With RPBE ΔSCF on r2SCAN+rVV10 geometries, we obtain for a C atom (in C10H10Ru; bonded to H and 2 C, and to Si of the surface) of reacted RuCp2 (rearranged) on bare Pnma-NiSi(010) (shortest cell edge along b) (coverage = 0.89/nm2) (remark: its lab check passed, but had no case like this; the thin slab distorts; the surface is metastable, as it has a lower form; other products may be lower) a core-level C 1s binding energy (from the Fermi level, calibrated to one measured line) of 284.47 eV.